Calculated properties

Sc3Al2N5 (I4/mmm) | PET-OMAD-S (machine-learned potential) | ΔHf -1.7 eV per atom
CuAlCl4 (Cmmm, orthorhombic) | GGA-PBEsol | ΔHf -1.1 eV per atom
Al4Se3S (P3m1) | PBE+D3(BJ) | ΔHf -0.7 eV per atom
Na2AgAl3O6 (C2/m, monoclinic), C2/m site ordering, fraction of unlike pairs = 56% | GGA-PBE (remark: doubtful: it includes the strain energy of another functional's geometry) | ΔHf -2.3 eV per atom